{"compound": "4H-SiC", "system": "B_Si-Mg_Si associate, 4H polytype, charge +1, spin 1, on the quasi-cubic site of Si and the quasi-cubic site of Si, about C1 symmetry, nucleus: C with 3 Si at 1.85 to 1.87 Å and 1 Mg at 2.15 Å, with the most spin", "method": "HSE06", "isotropic ¹³C hyperfine coupling constant [MHz]": 21.2, "dipolar part of the ¹³C hyperfine interaction, (A∥ − A_iso)/2 [MHz]": 22.9, "spin density integrated over the atom's Voronoi cell [electrons]": 0.487, "s contribution to the site's PAW-sphere spin magnetisation [electrons]": 0.015, "Np↑ − Np↓ in the atom's PAW sphere [electrons]": 0.262}